We ran BEEF-vdW on Ag substituting for Au (5-fold site) in La2PdAu3Ge4 (space group P4mm) (1 in 12) (remark: doubtful: it includes the strain energy of another functional's geometry) and found that its substitution energy is 0.64 eV.

When Zr16Zn15Cu (space group Fm-3m) is calculated with HSE06, the DOS near E<sub>F</sub> (about ±0.4 eV) is 0.369 states/eV per atom.

When the I<sub>i</sub><sup>0</sup> defect in hexagonal SrHOI (space group No. 186) (32-atom simulation cell) is calculated with HSE06, the theoretical widest DOS gap near the Fermi level E<sub>F</sub> is 3.257 eV, the theoretical highest occupied to lowest unoccupied eigenvalue gap is 1.241 eV, the net magnetic moment of the simulation cell (spin only) is 1 Bohr magnetons and the largest atomic spin magnetic moment is 0.367 Bohr magnetons.

When the W<sub>Hf</sub> defect in tetragonal MgHfZrZn (space group No. 99) (substitution level 1/8) is calculated with BLYP (remark: doubtful: it includes the strain energy of another functional's geometry), the substitution energy is 0.90 eV.

We ran HSE06 on Li6P2Te7Se (space group Pm) (remark: doubtful: it includes the strain energy of another functional's geometry) and found that its mixing enthalpy with respect to Pmn21 Li<sub>3</sub>PSe<sub>4</sub> and Pmn21 Li<sub>3</sub>PTe<sub>4</sub> is 1.129 meV atom⁻¹.

We ran r2SCAN on tetragonal Ti<sub>4</sub>CrN<sub>5</sub> (space group No. 139) (remark: not the ground state) and found that its magnetic moment is 0.24 μB per atom.

We ran HSE06 on the (110) surface of Pb3Sn2S3Se2 (space group I4mm) (8.9 Å film) and found that its theoretical energy band gap is 1.15 eV.

We ran PBEsol on a vanadium-on-chromium substitution in tetragonal Sc<sub>2</sub>CrIr<sub>5</sub>B<sub>2</sub> (space group No. 127) (substitution level 1/4) and found that its substitution energy is -1.05 eV.